Calculations on hexagonal Au3Mg in P63/mmc, no. 194 with r²SCAN yield a formation energy of -0.40 eV per atom.